Task: estimate the DFT (r2SCAN) result for Hf$_3$In in Pm-3n.
Answer: calculated density 12.47 g/cm^3, atomization energy per atom 5.52 eV/atom and D(E$_F$) 0.728 per eV per atom

Task: estimate the hybrid DFT (HSE06) result for La$_2$S$_2$Se in Pnma.
Answer: theoretical bandgap energy 1.49 eV

Q: What does DFT (r2SCAN) give for Na2Ti3O6 in C2/m?
A: The calculated density is 3.76 g/cm^3, the energy relative to competing phases is 18 meV/atom, the atomization energy per atom is 5.92 eV/atom and the D(E$_F$) is 0.34 per eV per atom.

Task: estimate the r²SCAN+rVV10 result for Cl$_6$CuNaRb$_2$ in Fm-3m.
Answer: magnetization 0.00 T

Q: What does HSE06+D3 give for MgH2SO4F2 in P21/m?
A: The theoretical bandgap energy is 8.24 eV.

Q: What does r²SCAN+rVV10 give for Be$_2$Mn$_2$Pt in Cmmm?
A: The net magnetic moment μ is 0.00 μ_B/atom.

Task: estimate the r²SCAN+rVV10 result for Cs$_3$FPt in R-3c.
Answer: calculated density 5.94 g/cm^3, energy relative to competing phases 27 meV/atom and atomization energy per atom 3.08 eV/atom

Task: estimate the r²SCAN+rVV10 result for ThCr2Si2-type Pd$_2$Sb$_2$Sr.
Answer: ΔH$_f$ -0.81 eV/atom

Q: What does r²SCAN+rVV10 give for K2Tl4Cu3Cl10 in Pmm2?
A: The theoretical bandgap energy is 0.00 eV.

Task: estimate the r²SCAN+rVV10 fit to orders result for K2AgFeI6 in P21/c (transition: Néel).
Answer: θ$_{CW}$ (fit to energies of magnetic configurations) -276 K, magnon bandwidth from energy mapping 22 meV and spin-wave speed c from a spin model fitted to the energies of magnetic orderings 18.3 km s⁻¹

Q: What does r²SCAN+rVV10 give for LuMg$_3$RbSe$_5$ in P3m1?
A: The net magnetic moment μ is 0.00 μ_B/atom.

Q: What does DFT (PBE) give for HoCo2Si2 in I4/mmm?
A: The elastic shear modulus is 96 GPa and the Young's modulus is 237 GPa.

Task: estimate the r²SCAN0 result for rock-salt NaCl in Fm-3m.
Answer: theoretical bandgap energy 7.76 eV
Measurements on NaCl (Fm-3m) find a band gap of 9.0 eV.

Task: estimate the DFT (r2SCAN) result for Rb2TiH6 in Fm-3m.
Answer: volume 19.0 Å^3/atom

Q: What does hybrid DFT (HSE06) give for AlAsBeTe in Pca2$_1$?
A: The theoretical bandgap energy is 2.54 eV.

Q: What does DFT (r2SCAN) give for CrMn$_2$O$_6$Rb in C2/m?
A: The ΔH$_f$ is -2.14 eV/atom.

Q: What does hybrid DFT (HSE06) give for Rb$_2$HfF$_6$ (rubidium hexafluorohafnate(IV)) in P-3m1?
A: The theoretical bandgap energy is 9.29 eV.

Q: What does r²SCAN+U give for Fe$_3$Li$_4$O$_8$ in P4$_1$32?
A: The net magnetic moment μ is 0.00 μ_B/atom.

Task: estimate the r²SCAN+U result for F$_5$Fe$_2$ in P-1.
Answer: ΔH$_f$ -2.56 eV/atom

Task: estimate the DFT (r2SCAN) result for As$_4$Mo$_4$RuTi in P4/m.
Answer: volume 15.8 Å^3/atom

Q: What does DFT (PBE) give for PbI$_2$ (plumbous iodide) in P4/mmm?
A: The calculated density is 5.48 g/cm^3, the energy relative to competing phases is 147 meV/atom and the atomization energy per atom is 2.38 eV/atom.
In experiments on PbI2 (P-3m1), the cohesive energy is 140.5 kcal/mol (298 K). In experiments on PbI2 (hexagonal, P-3m1), the density is 6160 kg/m³, or 6.16 g/cm³ (298 K).

Q: What does r²SCAN+rVV10 give for Li$_2$S$_4$SiSn in Cm?
A: The theoretical smallest valence-to-conduction band separation at the same k-point is 2.48 eV.

Task: estimate the r²SCAN+rVV10 result for Cl$_7$CrMn$_2$ in R-3m.
Answer: site magnetic moment (max.) 4.35 Bohr magnetons, magnetization 0.40 T and energy advantage of parallel spin alignment over the best alternative arrangement -2 meV per magnetic atom

Task: estimate the DFT (r2SCAN) result for Mo$_4$P$_3$Si in P-6m2.
Answer: bulk modulus B 224 GPa

Q: What does DFT (r2SCAN) give for MnNa$_3$S$_4$ in P-42$_1$c?
A: The calculated density is 2.45 g/cm^3, the energy relative to competing phases is 95 meV/atom and the atomization energy per atom is 3.26 eV/atom.

Task: estimate the DFT (PBE) result for Li$_6$Rh$_3$Si in P-6m2.
Answer: calculated density 4.14 g/cm^3, energy relative to competing phases 135 meV/atom, atomization energy per atom 3.37 eV/atom and D(E$_F$) 0.35 per eV per atom

Q: What does r²SCAN with spin-orbit coupling in second variation give for Br$_6$MnTc in P312?
A: The r2SCAN magnetic anisotropy constant K is 0.20 MJ/m³, the magnetocrystalline anisotropy energy per magnetic atom (r2SCAN) is 0.150 meV and the orbital magnetic moment of the most magnetic atom (r2SCAN) is 0.009 Bohr magnetons.

Task: estimate the r²SCAN+rVV10 result for Cl$_5$NRbRe in P-1.
Answer: ΔH$_f$ -1.18 eV/atom

Q: What does DFT (r2SCAN) give for FeNNa$_2$O in I2$_1$2$_1$2$_1$?
A: The net magnetic moment μ is 0.00 μ_B/atom.

Q: What does DFT (r2SCAN) give for BeCaO$_2$ in P3$_1$21?
A: The elastic shear modulus is 86.2 GPa and the Young's modulus is 216 GPa.

Task: estimate the r²SCAN+D4 result for IF$_3$ (iodine(III) fluoride) in Pnma.
Answer: ΔH$_f$ -1.42 eV/atom

Task: estimate the PET-MAD corrected by r²SCAN result for Cu$_6$P$_5$Zr$_2$ in R-3m.
Answer: volumetric latent heat ρL_f (with ρ of the cold crystal) 2.30 kJ/cm³